Cd2Zn3S3Se2 (R3m), -1.5% uniaxial strain along [0001] by MACE-MPA-0+D3(BJ) (machine-learned potential) -> ΔE vs. the undeformed cell 1.460 meV/atom, uniaxial normal stress (compression negative) -1.331 GPa